Relaxed structures from a DFT study of an In vacancy near the interface of Al2O3 on In-terminated InP(001)

They can include metastable forms and reference structures, such as a clean host or a free molecule. Learned potentials proposed many of the starting structures, and made any amorphous part.

A periodic cell (Al58H2In55O98P48, charge -2, net moment 1 μB), relaxed in r2SCAN:
261
Lattice="11.8136 0 0 0 11.8136 0 0.3338 0.4991 31.6408" pbc="T T T"
In 6.478 5.675 0.015
In 0.481 0.139 0.059
O 7.874 10.852 0.064
In 9.011 3.038 0.153
In 2.754 3.289 0.205
In 11.508 6.294 0.163
In 6.06 0.064 0.378
In 8.914 9.238 0.863
In 2.932 9.126 1.026
P 4.501 4.764 1.531
P 7.395 1.795 1.688
P 10.28 4.665 1.697
P 7.304 7.506 1.746
P 1.517 1.732 1.813
P 1.344 7.438 1.839
P 10.616 10.8 1.841
P 4.552 10.694 2.033
In 5.88 3.305 3.142
In 8.95 0.336 3.2
In 11.819 3.229 3.195
In 3.059 6.104 3.21
In 8.837 6.133 3.253
In 11.838 9.147 3.31
In 2.96 0.375 3.39
In 5.975 9.03 3.357
P 4.511 1.84 4.748
P 10.341 1.822 4.74
P 1.531 4.672 4.683
P 7.352 4.694 4.73
P 10.333 7.637 4.714
P 7.482 10.619 4.68
P 4.401 7.638 4.764
P 1.52 10.612 4.783
In 5.98 0.288 6.174
In 11.816 0.309 6.209
In 2.984 3.258 6.246
In 8.862 3.265 6.229
In 5.921 6.191 6.239
In 11.872 6.186 6.166
In 8.905 9.153 6.223
In 2.98 9.158 6.269
P 1.487 1.78 7.687
P 7.409 1.771 7.689
P 4.436 4.749 7.721
P 10.369 4.75 7.656
P 1.477 7.679 7.685
P 7.389 7.708 7.684
P 4.472 10.669 7.667
P 10.349 10.652 7.697
In 8.909 6.245 9.149
In 2.979 0.316 9.176
In 8.878 0.319 9.209
In 5.937 3.262 9.177
In 11.814 3.267 9.177
In 2.961 6.242 9.201
In 5.915 9.197 9.185
In 11.824 9.169 9.18
P 4.447 1.806 10.632
P 1.46 4.771 10.633
P 7.436 4.765 10.598
P 1.472 10.668 10.629
P 10.342 1.814 10.671
P 4.419 7.745 10.656
P 10.349 7.711 10.656
P 7.369 10.676 10.659
In 2.967 3.31 12.096
In 5.971 6.261 12.074
In 8.856 9.199 12.139
In 11.819 0.316 12.165
In 5.922 0.371 12.174
In 8.873 3.326 12.174
In 11.818 6.231 12.173
In 2.912 9.213 12.166
P 4.498 4.777 13.498
P 1.49 1.859 13.557
P 7.372 1.884 13.633
P 1.43 7.744 13.647
P 7.412 7.693 13.593
P 4.38 10.728 13.594
P 10.276 10.699 13.599
P 10.352 4.781 13.678
In 3.062 6.272 14.965
In 5.991 9.309 14.998
In 2.925 0.403 15.123
In 11.816 3.247 15.145
In 11.573 9.093 15.141
In 8.838 0.402 15.155
In 5.803 3.276 15.169
In 8.874 6.259 15.21
P 1.94 4.462 16.382
P 1.252 10.746 16.361
P 4.513 7.76 16.454
P 7.071 11.018 16.495
P 10.418 1.786 16.651
P 7.407 4.649 16.653
P 10.334 7.631 16.782
In 3.363 2.456 17.378
In 8.616 9.323 17.523
In 3.052 9.5 17.576
In 6.26 6.532 17.871
P 4.622 12.042 18.096
In 0.289 0.463 18.178
In 8.997 3.197 18.274
In 1.552 5.855 18.374
O 1.582 7.873 18.352
O 7.15 8.208 18.577
O 1.591 2.022 18.697
O 4.379 3.211 19.089
H 9.767 4.488 19.143
O 8.293 1.549 19.161
O 2.347 10.138 19.468
O 8.486 10.229 19.483
O 4.124 0.46 19.692
O 3.348 5.921 19.661
Al 1.134 8.729 19.816
O 0.804 4.603 19.902
Al 4.618 4.725 19.907
O 6.011 5.82 19.899
Al 6.966 9.295 19.976
O 11.255 9.282 20
O 11.503 11.747 20.093
Al 1.179 2.888 20.166
O 5.314 9.826 20.159
Al 10.024 10.646 20.328
Al 3.777 10.566 20.442
Al 4.4 2.174 20.675
O 11.951 7.111 20.816
Al 8.034 1.371 20.853
O 6.27 2.089 21.012
O 11.455 2.459 20.959
O 2.359 8.32 21.147
O 2.618 2.854 21.218
Al 3.131 6.792 21.17
O 9.573 0.436 21.411
Al 0.482 5.532 21.354
O 7.201 8.149 21.389
O 4.773 3.954 21.507
Al 6.21 6.66 21.487
Al 10.916 8.382 21.57
O 8.538 3.052 21.69
Al 11.368 0.771 21.764
O 9.544 9.652 21.764
Al 6.73 3.589 22.038
Al 10.272 3.243 22.066
O 2.164 5.605 22.129
O 3.104 10.607 22.127
O 7.328 11.87 22.058
O 4.296 1.084 22.213
O 4.569 6.851 22.158
O 10.937 4.89 22.315
O 1.218 0.873 22.538
O 6.938 5.365 22.481
Al 3.072 4.015 22.561
O 9.816 7.377 22.64
Al 5.978 0.98 22.692
Al 8.409 8.552 22.707
O 0.307 9.104 22.712
Al 2.111 9.209 22.69
Al 8.949 11.417 22.985
Al 2.857 12.168 22.951
O 10.956 2.308 23.418
O 10.831 11.503 23.368
O 6.461 2.598 23.481
Al 10.255 5.975 23.585
O 1.582 3.694 23.736
O 4.136 4.687 23.837
O 2.831 8.032 23.836
Al 0.984 2.021 23.921
Al 3.762 6.492 23.938
O 8.449 9.935 23.931
O 7.535 7.625 24.036
O 8.758 1.06 24.119
Al 11.751 10.217 24.061
Al 7.308 5.901 24.157
O 8.961 5.109 24.396
O 1.728 10.256 24.371
O 2.799 1.251 24.486
O 6.095 12.181 24.513
O 11.688 6.311 24.59
Al 7.258 1.69 24.736
Al 1.14 5.034 24.864
O 5.187 6.728 24.941
Al 10.256 1.524 25.009
Al 2.347 8.89 25.314
Al 8.097 8.879 25.319
O 12.046 1.388 25.389
Al 5.007 4.655 25.388
O 6.775 4.731 25.371
O 2.583 5.852 25.402
O 10.937 9.486 25.446
O 6.279 9.493 25.602
O 9.374 7.521 25.774
Al 8.482 4.052 25.871
Al 11.307 7.7 25.887
Al 3.678 1.411 26.017
O 10.147 3.222 25.963
Al 6.03 11.198 25.99
O 4.577 2.998 26.11
Al 5.34 8.084 26.076
O 7.736 2.439 26.211
O 0.985 4.216 26.448
O 1.188 8.223 26.439
O 3.675 8.674 26.436
O 9.693 12.206 26.451
O 4.534 11.805 26.691
O 8.527 9.653 26.924
Al 10.207 10.456 26.885
Al 0.73 0.916 26.968
Al 2.58 5.025 27.142
O 4.469 5.31 27.069
Al 11.358 3.512 27.218
O 11.043 6.463 27.202
Al 9.28 6.579 27.25
O 12.036 11.119 27.238
O 2.366 1.41 27.264
O 6.503 7.413 27.29
O 8.613 4.975 27.422
O 6.898 12.014 27.365
Al 8.385 1.226 27.53
Al 2.55 8.013 27.806
Al 4.792 3.608 27.874
O 11.515 1.925 28.034
O 1.888 6.342 28.138
Al 5.51 6.282 28.32
Al 7.609 8.793 28.275
O 3.043 3.736 28.368
O 10.774 9.377 28.423
Al 5.353 12.116 28.479
O 4.861 2.025 28.588
Al 12.04 6.061 28.559
O 4.099 7.49 28.632
O 8.556 2.608 28.727
O 6.14 4.574 28.665
O 8.806 7.41 28.678
O 6.061 9.647 28.672
O 11.62 4.359 28.806
Al 0.37 10.322 28.776
Al 3.04 1.873 28.901
Al 7.869 4.188 28.895
O 1.955 9.469 28.896
O 9.183 12.052 28.988
O 3.654 11.894 29.29
Al 10.614 1.173 29.393
Al 5.14 8.521 29.616
Al 9.983 8.352 29.677
O 11.424 7.044 29.806
O 8.445 9.488 29.785
O 11.751 11.667 29.9
O 6.107 7.062 29.96
Al 2.992 10.476 29.976
Al 7.999 11.165 29.953
O 6.414 12.012 29.976
O 1.73 2.107 30.129
Al 0.553 3.443 30.152
O 8.129 4.789 30.598
O 10.896 2.432 30.717
O 4.147 9.366 30.747
H 4.296 2.958 30.889
O 1.264 4.701 31.166
O 10.39 8.446 31.422
O 2.105 10.857 31.438

A periodic cell (Al58H2In55O98P48, charge -1), relaxed in r2SCAN:
261
Lattice="11.8136 0 0 0 11.8136 0 0.3338 0.4991 31.6408" pbc="T T T"
In 6.469 5.724 0.009
In 0.508 0.144 0.073
O 7.891 10.858 0.103
In 8.996 3.065 0.153
In 2.764 3.333 0.233
In 11.505 6.317 0.168
In 6.069 0.059 0.423
In 8.934 9.248 0.912
In 2.941 9.112 1.014
P 4.511 4.797 1.54
P 7.399 1.811 1.696
P 10.278 4.679 1.695
P 1.528 1.748 1.816
P 1.346 7.442 1.845
P 7.305 7.522 1.756
P 10.637 10.819 1.855
P 4.54 10.686 2.04
In 5.882 3.321 3.146
In 8.956 0.349 3.206
In 11.815 3.237 3.194
In 3.057 6.113 3.225
In 8.836 6.138 3.257
In 0.037 9.154 3.32
In 2.959 0.381 3.397
In 5.97 9.034 3.37
P 4.513 1.848 4.745
P 10.345 1.831 4.747
P 1.529 4.673 4.685
P 7.356 4.701 4.735
P 10.337 7.641 4.712
P 7.486 10.625 4.679
P 4.402 7.64 4.777
P 1.525 10.618 4.793
In 5.979 0.291 6.168
In 11.815 0.311 6.211
In 2.982 3.259 6.246
In 8.861 3.271 6.232
In 5.923 6.191 6.246
In 11.87 6.185 6.165
In 8.906 9.153 6.219
In 2.982 9.161 6.276
P 1.489 1.777 7.688
P 7.401 1.775 7.683
P 4.438 4.746 7.723
P 10.372 4.75 7.662
P 1.478 7.675 7.685
P 7.395 7.707 7.687
P 10.348 10.649 7.697
P 4.476 10.671 7.668
In 8.905 6.235 9.149
In 2.981 0.313 9.172
In 8.87 0.32 9.191
In 5.924 3.25 9.179
In 11.813 3.257 9.173
In 2.967 6.244 9.198
In 5.917 9.194 9.179
In 11.825 9.164 9.171
P 4.441 1.792 10.646
P 1.482 4.746 10.623
P 7.43 4.75 10.596
P 1.473 10.661 10.625
P 10.332 1.803 10.662
P 4.425 7.747 10.659
P 10.349 7.707 10.655
P 7.352 10.697 10.652
In 11.815 0.311 12.139
In 2.97 3.297 12.118
In 5.937 6.218 12.066
In 11.84 6.21 12.126
In 8.844 9.218 12.092
In 5.917 0.374 12.201
In 8.838 3.283 12.162
In 2.937 9.234 12.16
P 4.56 4.691 13.527
P 7.383 7.72 13.535
P 1.487 1.804 13.566
P 10.361 4.748 13.616
P 1.466 7.716 13.607
P 10.271 10.689 13.593
P 4.343 10.768 13.649
P 7.327 1.909 13.679
In 3.055 6.173 14.894
In 8.945 6.345 15.04
In 5.944 9.286 14.964
In 8.783 0.378 15.101
In 11.803 3.21 15.088
In 11.593 9.045 15.054
In 2.915 0.449 15.257
In 5.693 3.134 15.398
P 1.218 10.692 16.349
P 1.907 4.406 16.352
P 4.526 7.66 16.415
P 7.468 4.774 16.454
P 7.148 10.861 16.517
P 10.405 1.724 16.693
P 10.448 7.523 16.697
In 3.433 2.411 17.265
In 2.821 9.144 17.446
In 8.74 9.176 17.461
In 9.225 3.636 17.811
In 6.286 6.473 17.858
In 0.382 0.391 18.216
In 1.527 5.719 18.362
O 1.497 7.748 18.364
P 5.847 0.695 18.622
O 7.314 8.053 18.558
O 1.638 1.938 18.771
O 4.381 3.098 19.13
O 7.225 0.871 19.29
O 2.519 10.068 19.328
H 9.63 4.221 19.374
O 8.553 10.145 19.403
O 3.319 5.847 19.64
O 4.67 0.416 19.732
Al 1.138 8.649 19.818
O 0.745 4.54 19.917
Al 4.598 4.665 19.89
O 6 5.752 19.883
Al 7.076 9.161 19.913
O 11.299 9.252 19.984
O 5.424 9.692 20.027
O 11.478 11.709 20.111
Al 1.16 2.831 20.193
Al 3.935 10.507 20.325
Al 10.036 10.576 20.3
Al 4.354 2.204 20.805
O 11.949 7.073 20.807
Al 7.85 1.278 21.009
O 11.417 2.411 20.966
O 2.378 8.274 21.09
O 6.213 2.152 21.158
Al 3.118 6.726 21.154
O 9.445 0.417 21.309
O 2.582 2.831 21.259
Al 0.445 5.492 21.365
O 7.234 8.076 21.372
O 4.698 3.977 21.533
Al 6.198 6.619 21.468
O 8.5 2.978 21.644
Al 10.93 8.347 21.566
O 9.543 9.586 21.709
Al 11.334 0.732 21.752
O 3.155 10.59 21.996
Al 10.242 3.205 22.067
Al 6.72 3.607 22.133
O 2.127 5.576 22.122
O 4.557 6.815 22.13
O 7.224 11.871 22.203
O 4.232 1.09 22.3
O 10.882 4.861 22.313
O 1.194 0.839 22.547
O 6.909 5.365 22.523
Al 3.034 4.015 22.591
O 9.839 7.36 22.646
Al 2.16 9.196 22.608
Al 8.428 8.522 22.699
O 0.349 9.089 22.673
Al 5.884 0.997 22.863
Al 8.921 11.429 23.003
Al 2.804 12.059 23
O 10.804 11.458 23.219
O 10.925 2.295 23.43
O 6.456 2.619 23.582
Al 10.221 5.958 23.607
O 1.566 3.681 23.756
O 2.865 8.047 23.787
Al 0.974 2 23.925
O 4.128 4.673 23.863
O 8.48 9.935 23.9
Al 3.785 6.494 23.96
O 7.565 7.654 24.044
Al 11.774 10.238 23.987
O 8.766 1.058 24.145
Al 7.194 5.962 24.223
O 1.795 10.315 24.253
O 8.9 5.144 24.419
O 2.773 1.196 24.524
O 6.066 0.4 24.619
O 11.678 6.303 24.577
Al 7.277 1.684 24.813
Al 1.138 5.049 24.868
O 5.269 6.775 24.865
Al 10.235 1.6 25.074
Al 2.38 8.932 25.248
Al 8.124 8.91 25.31
O 12.023 1.374 25.387
Al 5.003 4.525 25.392
O 6.748 4.722 25.408
O 2.581 5.892 25.375
O 10.973 9.542 25.397
O 6.311 9.525 25.592
O 9.415 7.567 25.766
Al 8.476 4.097 25.892
Al 11.327 7.732 25.858
O 10.166 3.285 25.969
Al 5.375 8.11 26.045
Al 3.661 1.36 26.055
O 4.582 2.931 26.136
Al 6.034 11.195 26.081
O 7.78 2.467 26.247
O 1.213 8.274 26.369
O 3.702 8.698 26.37
O 9.693 0.437 26.484
O 1.004 4.238 26.453
O 4.523 11.775 26.761
O 8.549 9.698 26.903
Al 10.234 10.492 26.873
Al 0.72 0.948 26.982
O 4.474 5.295 27.016
Al 2.59 5.049 27.14
Al 11.37 3.564 27.242
O 11.074 6.503 27.192
Al 9.309 6.621 27.245
O 6.534 7.422 27.247
O 12.042 11.144 27.229
O 2.359 1.418 27.296
O 8.625 5.023 27.432
O 6.902 12.06 27.409
Al 8.394 1.262 27.592
Al 2.569 8.051 27.753
Al 4.791 3.613 27.897
O 11.509 1.965 28.034
O 1.9 6.39 28.104
Al 5.529 6.301 28.277
Al 7.628 8.836 28.261
O 3.047 3.764 28.369
O 10.784 9.41 28.412
Al 5.352 12.134 28.538
O 4.861 2.044 28.629
O 6.139 4.6 28.647
Al 12.06 6.11 28.563
O 4.124 7.511 28.559
O 6.054 9.664 28.617
O 8.822 7.455 28.664
O 8.547 2.659 28.757
O 11.642 4.407 28.82
Al 0.386 10.348 28.769
Al 3.037 1.896 28.935
Al 7.87 4.24 28.909
O 1.975 9.495 28.854
O 9.196 12.108 29.035
O 3.652 11.923 29.337
Al 10.645 1.207 29.419
Al 5.145 8.537 29.575
Al 9.991 8.393 29.677
O 11.448 7.099 29.804
O 8.447 9.53 29.764
O 6.112 7.084 29.924
O 11.78 11.695 29.892
Al 2.993 10.481 29.974
Al 8.025 11.2 29.995
O 6.421 12.006 30.016
O 1.718 2.14 30.139
Al 0.557 3.487 30.18
O 8.123 4.839 30.605
O 10.9 2.475 30.724
O 4.149 9.359 30.72
H 4.274 3.013 30.872
O 1.274 4.748 31.18
O 10.378 8.468 31.423
O 2.09 10.831 31.432

A periodic cell (Al58H2In55O98P48, charge -1), relaxed in r2SCAN:
261
Lattice="11.8136 0 0 0 11.8136 0 0.3338 0.4991 31.6408" pbc="T T T"
In 0.349 0.107 0.009
In 6.463 5.542 0.055
In 9.014 3.001 0.242
In 2.697 3.164 0.196
In 11.592 6.159 0.182
In 5.955 0.073 0.296
In 8.812 9.113 0.626
In 2.879 9.143 0.995
P 4.463 4.637 1.53
P 7.365 1.703 1.681
P 10.298 4.607 1.75
P 7.292 7.401 1.73
P 10.494 10.677 1.73
P 1.452 1.631 1.804
P 1.375 7.39 1.829
P 4.523 10.671 2.021
In 5.864 3.206 3.146
In 8.92 0.223 3.163
In 11.808 3.139 3.216
In 3.069 6.04 3.193
In 11.769 9.08 3.227
In 8.826 6.072 3.256
In 5.958 8.966 3.288
In 2.917 0.298 3.386
P 10.318 1.707 4.726
P 1.534 4.602 4.677
P 7.348 4.605 4.731
P 4.414 7.568 4.746
P 10.334 7.565 4.714
P 7.464 10.525 4.67
P 4.488 1.747 4.757
P 1.469 10.512 4.755
In 5.974 0.193 6.159
In 11.801 0.218 6.195
In 2.981 3.187 6.235
In 8.859 3.165 6.211
In 5.921 6.115 6.218
In 11.873 6.105 6.154
In 2.959 9.066 6.228
In 8.899 9.074 6.207
P 1.489 1.69 7.675
P 7.418 1.668 7.694
P 10.378 4.646 7.655
P 4.444 4.669 7.721
P 1.493 7.579 7.694
P 7.396 7.618 7.684
P 4.468 10.559 7.652
P 10.351 10.558 7.706
In 2.993 0.223 9.139
In 5.947 3.174 9.148
In 8.914 6.145 9.125
In 8.893 0.221 9.214
In 11.84 3.177 9.169
In 2.975 6.142 9.212
In 5.92 9.102 9.172
In 11.845 9.083 9.164
P 4.464 1.712 10.614
P 7.436 4.67 10.6
P 10.368 7.607 10.632
P 1.519 10.569 10.62
P 10.403 1.692 10.686
P 1.498 4.65 10.674
P 4.442 7.648 10.684
P 7.367 10.584 10.676
In 2.979 3.136 12.123
In 8.927 3.232 12.101
In 11.84 6.15 12.146
In 5.986 6.168 12.088
In 8.867 9.077 12.096
In 11.925 0.219 12.184
In 5.896 0.276 12.167
In 2.967 9.157 12.177
P 10.33 10.562 13.535
P 7.446 1.764 13.599
P 4.476 4.675 13.555
P 10.376 4.676 13.64
P 7.452 7.584 13.619
P 1.475 7.656 13.627
P 1.641 1.649 13.673
P 4.411 10.656 13.665
In 11.914 3.157 15.031
In 6.202 3.482 14.958
In 3.042 6.199 15.026
In 6.073 9.257 15.003
In 8.948 0.257 15.089
In 11.63 9.006 15.08
In 8.903 6.118 15.181
In 3.041 12.007 15.439
P 1.685 4.606 16.442
P 4.543 7.712 16.435
P 1.187 10.626 16.439
P 10.482 1.714 16.527
P 7.244 10.912 16.473
P 7.427 4.677 16.782
P 10.356 7.511 16.752
In 3.161 2.787 17.495
In 2.765 9.046 17.564
In 8.714 9.277 17.651
P 4.589 0.623 17.879
In 6.201 6.598 17.998
In 0.328 5.976 18.14
In 0.285 0.498 18.165
In 9.168 3.173 18.154
O 1.331 7.763 18.448
H 10.219 4.59 18.56
O 1.481 2.153 18.699
O 7.173 8.253 18.659
O 4.37 3.383 19.118
O 8.499 1.658 19.242
O 2.395 10.043 19.371
O 4.006 0.614 19.466
O 8.515 10.297 19.533
O 3.521 6.141 19.667
O 0.772 4.809 19.874
Al 1.049 8.705 19.908
Al 4.636 4.875 19.966
O 6.143 5.838 19.985
Al 6.962 9.409 20.021
Al 1.145 3.095 20.139
O 11.221 9.415 20.08
O 5.331 10.004 20.114
O 11.485 11.896 20.076
Al 3.76 10.687 20.315
Al 10.022 10.78 20.405
Al 4.402 2.309 20.639
Al 8.083 1.492 20.909
O 11.403 2.672 20.891
O 11.835 7.236 20.859
O 6.297 2.185 20.967
O 2.578 2.98 21.198
Al 3.169 6.899 21.159
O 2.277 8.367 21.209
Al 0.5 5.677 21.379
O 7.18 8.273 21.446
O 9.642 0.516 21.522
O 4.773 4.019 21.535
Al 6.229 6.752 21.555
Al 11.383 1.028 21.669
O 8.54 3.169 21.717
Al 10.863 8.527 21.669
O 9.514 9.808 21.876
Al 6.702 3.681 22.044
O 3.044 10.705 22.02
O 7.354 11.952 22.026
O 4.298 1.126 22.078
Al 10.261 3.393 22.113
O 2.174 5.707 22.112
O 4.585 6.971 22.203
O 10.95 5.02 22.344
O 1.172 0.934 22.5
O 6.941 5.439 22.526
Al 5.974 1.041 22.64
Al 3.059 4.119 22.567
O 9.785 7.496 22.71
Al 2.093 9.32 22.715
Al 8.363 8.649 22.79
O 0.274 9.27 22.757
Al 2.842 0.454 22.85
Al 8.933 11.465 23.065
O 10.978 2.308 23.322
O 6.41 2.654 23.458
Al 10.261 6.086 23.64
O 1.566 3.776 23.724
O 4.135 4.79 23.83
O 10.704 11.605 23.77
Al 0.993 2.088 23.917
O 2.838 8.134 23.855
Al 3.774 6.595 23.953
O 8.374 9.997 24.023
O 8.677 1.16 24.115
O 7.519 7.666 24.093
Al 7.363 5.933 24.192
Al 11.748 10.3 24.184
O 6.043 0.413 24.446
O 2.804 1.36 24.387
O 8.995 5.132 24.394
O 1.743 10.346 24.403
O 11.722 6.395 24.6
Al 7.183 1.762 24.747
Al 10.284 1.349 24.91
Al 1.148 5.098 24.883
O 5.174 6.777 25.01
Al 2.373 8.98 25.345
O 12.071 1.458 25.388
Al 5.015 4.764 25.385
O 6.796 4.762 25.379
O 2.6 5.905 25.419
Al 8.093 8.891 25.404
O 10.941 9.463 25.505
O 6.271 9.529 25.678
O 9.383 7.491 25.803
O 10.15 3.201 25.906
Al 8.518 4.021 25.862
Al 11.359 7.73 25.938
Al 5.953 11.242 25.916
Al 3.627 1.513 25.963
O 4.542 3.095 26.077
Al 5.349 8.117 26.159
O 7.682 2.449 26.258
O 9.672 12.16 26.433
O 0.987 4.268 26.453
O 1.236 8.267 26.458
O 3.702 8.769 26.463
O 4.474 11.892 26.616
Al 10.22 10.438 26.943
Al 0.694 0.957 26.982
O 8.566 9.602 27.015
Al 2.608 5.078 27.135
O 4.508 5.384 27.107
O 2.332 1.499 27.223
Al 11.341 3.506 27.177
O 11.117 6.46 27.203
O 12.038 11.143 27.232
Al 9.359 6.514 27.259
O 6.821 12.004 27.302
O 8.681 4.914 27.429
O 6.567 7.471 27.367
Al 8.357 1.138 27.488
Al 4.803 3.68 27.85
Al 2.589 8.083 27.833
O 11.456 1.934 28.033
O 1.97 6.394 28.154
O 3.051 3.803 28.363
Al 5.573 6.3 28.364
Al 7.794 8.666 28.379
O 10.866 9.315 28.421
Al 5.301 12.246 28.41
O 4.827 2.108 28.544
Al 0.312 6.034 28.546
O 6.219 4.56 28.632
O 4.205 7.624 28.617
O 8.743 2.52 28.726
O 8.935 7.297 28.733
O 11.623 4.355 28.782
Al 0.372 10.375 28.792
Al 3.008 1.947 28.864
Al 7.947 4.101 28.894
O 1.973 9.526 28.894
O 9.027 11.917 28.945
O 6.42 9.657 29.023
O 3.629 11.948 29.218
Al 10.366 1.242 29.336
Al 10.162 8.254 29.718
Al 5.245 8.543 29.712
O 11.577 7.015 29.815
Al 7.75 10.943 29.837
O 8.693 9.386 29.902
O 11.614 11.717 29.859
O 6.336 12.125 29.889
O 6.105 7.006 30.025
Al 3.012 10.533 29.954
O 1.709 2.127 30.104
Al 0.487 3.411 30.133
O 8.133 4.678 30.612
O 10.837 2.421 30.725
O 4.183 9.444 30.734
H 4.282 2.843 30.912
O 1.224 4.652 31.172
O 2.075 10.89 31.39
O 10.487 8.276 31.496
O 7.887 11.119 31.624
